We ran r2SCAN on Mn2Co3Al [Cmmm] and found that its max. atomic moment is 2.95 Bohr magnetons, its saturation magnetic polarisation Js is 1.38 T, its magnitude of the spin polarisation P at the Fermi energy is 66 % and its energy advantage of parallel spin alignment over the best alternative arrangement is 50 meV per magnetic atom.
When Hf3ZrN4 [P63/mmc] is calculated with r2SCAN, the mass density is 12.08 g/cm3, the signed distance to the hull of all other phases (positive above) is 30 meV per atom, the cohesive energy (E_coh) is 7.41 eV/atom and the density of states at the Fermi level is 0.21 per eV per atom.
We ran r2SCAN on Fe2Ni5Al [I4/mmm] and found that its modulus of rigidity is 90 GPa and its Young's modulus E is 233 GPa.
When Ag2ZrTeO6 [R-3] is calculated with HSE06, the calculated minimum vertical gap between the valence and conduction bands is 3.65 eV, the mass density is 7.18 g/cm3 and the signed distance to the hull of all other phases (positive above) is 10 meV per atom.